Computed values

diamond cubic silicon, S_Si-Ni_i pair, charge +1, spin 1/2, about C1 symmetry, nucleus: Si with 4 Si at 2.35 to 2.37 Å, 4.79 Å from the atom with the most spin by HSE (remark: the isotropic part lacks core polarization) => principal ²⁹Si hyperfine value (smallest in size) -29.3 MHz, principal ²⁹Si hyperfine value (middle in size) -29.5 MHz, principal ²⁹Si hyperfine value (largest in size) -36.9 MHz
4H-SiC (space group P63mc), interstitial Pt, 4H polytype, charge -1, spin 1/2, about C1 symmetry, nucleus: Si with 2 C at 1.81 to 1.85 Å, 1 Pt at 2.13 Å and 2 Si at 2.54 to 2.57 Å, with the most spin by HSE (remark: the isotropic part lacks core polarization) => principal ²⁹Si hyperfine value (smallest in size) -289 MHz, principal ²⁹Si hyperfine value (middle in size) -290 MHz, principal ²⁹Si hyperfine value (largest in size) -419 MHz